Calculated properties

1. Zr$_{28}$Ti$_8$In$_9$Pb$_4$C$_{20}$Bi$_7$Te (Cm), (001) surface, slab: large: the study of adsorption in BEEF-vdW (on RPBE's structures) standard deviation of the hydrogen adsorption energy over the BEEF-vdW ensemble 0.08 eV, σ(E$_{ads}$) of OH from the BEEF-vdW ensemble 0.17 eV, standard deviation of E$_{ads}$(H) − E$_{ads}$(OH) over the BEEF-vdW ensemble 0.11 eV
2. NbMoC (P4/nmm), (001) surface, slab: large: the study of adsorption in BEEF-vdW (on RPBE's structures) standard deviation of the hydrogen adsorption energy over the BEEF-vdW ensemble 0.12 eV, standard deviation of the sulfur adsorption energy over the BEEF-vdW ensemble 0.12 eV, σ$_{BEEF}$-vdW(ΔE$_{ads}$(H) − ΔE$_{ads}$(S)) 0.16 eV
3. WRh$_7$ (Fm$\bar{3}$m), (111) surface: the study of adsorption in BEEF-vdW (on RPBE's structures) standard deviation of the hydrogen adsorption energy over the BEEF-vdW ensemble 0.07 eV, σ(E$_{ads}$) of CO from the BEEF-vdW ensemble 0.21 eV, standard deviation of E$_{ads}$(H) − E$_{ads}$(CO) over the BEEF-vdW ensemble 0.19 eV
4. ZrZnSb$_2$ (Pmmn), (001) surface, slab: large: the study of adsorption in BEEF-vdW (on RPBE's structures) standard deviation of the hydrogen adsorption energy over the BEEF-vdW ensemble 0.13 eV, σ(E$_{ads}$) of OH from the BEEF-vdW ensemble 0.13 eV, standard deviation of E$_{ads}$(H) − E$_{ads}$(OH) over the BEEF-vdW ensemble 0.08 eV
5. Pd$_3$Au$_3$Zn$_2$Al$_4$ (Immm), (010) surface, slab: large: the study of adsorption in BEEF-vdW (on RPBE's structures) standard deviation of the hydrogen adsorption energy over the BEEF-vdW ensemble 0.12 eV, σ(E$_{ads}$) of CO from the BEEF-vdW ensemble 0.12 eV, standard deviation of E$_{ads}$(H) − E$_{ads}$(CO) over the BEEF-vdW ensemble 0.07 eV
6. hollandite-type BaRu$_6$O$_{12}$, (100) surface: the study of adsorption in BEEF-vdW (on RPBE's structures) standard deviation of the hydrogen adsorption energy over the BEEF-vdW ensemble 0.16 eV, standard deviation of the sulfur adsorption energy over the BEEF-vdW ensemble 0.24 eV, σ$_{BEEF}$-vdW(ΔE$_{ads}$(H) − ΔE$_{ads}$(S)) 0.31 eV
7. Co$_2$OsGe$_4$Te$_2$ (P2$_1$/c), (100) surface, slab: large: the study of adsorption in BEEF-vdW (on RPBE's structures) standard deviation of the hydrogen adsorption energy over the BEEF-vdW ensemble 0.09 eV, standard deviation of the sulfur adsorption energy over the BEEF-vdW ensemble 0.16 eV, σ$_{BEEF}$-vdW(ΔE$_{ads}$(H) − ΔE$_{ads}$(S)) 0.11 eV
8. Hf2SiAs3 (P-4m2), (001) surface, slab: large: the study of adsorption in BEEF-vdW (on RPBE's structures) standard deviation of the hydrogen adsorption energy over the BEEF-vdW ensemble 0.07 eV
9. Ni$_3$IrAs$_3$Se$_5$ (P1), (100) surface, slab: large: the study of adsorption in BEEF-vdW (on RPBE's structures) standard deviation of the hydrogen adsorption energy over the BEEF-vdW ensemble 0.12 eV, standard deviation of the sulfur adsorption energy over the BEEF-vdW ensemble 0.19 eV, σ$_{BEEF}$-vdW(ΔE$_{ads}$(H) − ΔE$_{ads}$(S)) 0.19 eV
10. Li$_2$NiGe (F$\bar{4}$3m), (111) surface, slab: large: the study of adsorption in BEEF-vdW (on RPBE's structures) standard deviation of the hydrogen adsorption energy over the BEEF-vdW ensemble 0.08 eV, standard deviation of the nitrogen adsorption energy over the BEEF-vdW ensemble 0.21 eV, σ$_{BEEF}$-vdW(ΔE$_{ads}$(H) − ΔE$_{ads}$(N)) 0.17 eV
11. Ir$_4$SiTe$_7$ (R3), (10$\bar{1}$1) surface, slab: large: the study of adsorption in BEEF-vdW (on RPBE's structures) standard deviation of the hydrogen adsorption energy over the BEEF-vdW ensemble 0.08 eV, standard deviation of the oxygen adsorption energy over the BEEF-vdW ensemble 0.24 eV, σ$_{BEEF}$-vdW(ΔE$_{ads}$(H) − ΔE$_{ads}$(O)) 0.23 eV